[r2SCAN] Mg₃RhAg₂In₃ intermetallic (space group P-62m, No. 189): nearest-neighbour bond length d(Rh–In) = 2.74 Å, nearest-neighbour bond length d(Ag–In) = 2.85 Å, nearest-neighbour bond length d(Mg–Rh) = 2.94 Å
[r²SCAN+SOC] C₂₈H₂₉NO₅ (space group P1, No. 1): spin splitting ΔE_VB = 0.00 meV, SOC-induced conduction-band spin splitting = 0.00 meV
[r²SCAN+rVV10] C₁₂H₁₀O₂ (space group P-1, No. 2): elastic constant C44 = 5.8 GPa, elastic constant C55 = 9.4 GPa, elastic constant C66 = 8.6 GPa, elastic constant C14 = -1.3 GPa, elastic constant C15 = -2.2 GPa, elastic constant C16 = 5.3 GPa
[r2SCAN] CaBe2Ge2-type As₂Ni₂Pr: average imaginary part of the interband relative permittivity (800–2500 nm) = 34